{"compound": "baddeleyite-type HfO2", "system": "barium–hydrogen complex (Ba_{Hf}–H_{i})", "method": "PBE0", "binding energy (positive if they attract) (Ba_Hf(-2) + H_i(+1) → Ba_Hf–H_i(-1)) [eV]": 0.82, "binding energy (positive if they attract) (Ba_Hf(-2) + H_i(-1) → Ba_Hf–H_i(-3)) [eV]": 0.24}